{"compound": "encounter complex in the gas-phase protolytic reaction of BBr3 with CH3C(O)OH yielding BBr2OC(CH3)(O) and HBr", "system": "in the singlet electronic state", "method": "ωB97X-D3(BJ)", "H-Br internuclear distance for the bond formed in going from reactants to products [Å]": 2.19, "Mayer bond order of the H–Br bond formed in the reaction": 0.16}
{"compound": "the transition state of the gas-phase protolysis TiBr3Cl + HCl → TiBr2Cl2 + HBr", "system": "singlet path", "method": "ωB97X-D3(BJ)", "incipient H–Br bond distance [Å]": 1.68, "Mayer bond index for the forming H-Br bond": 0.45}
{"compound": "intermediate along the protonolysis pathway SiBr(NH2)3(g) + NH3(g) → Si(NH2)4(g) + HBr(g)", "system": "singlet state, with the old H-N and the new Si-N as its only reacting bonds", "method": "ωB97X-D3(BJ)", "H-Br internuclear distance for the bond formed in going from reactants to products [Å]": 2.02, "Mayer bond order of the H–Br bond formed in the reaction": 0.37}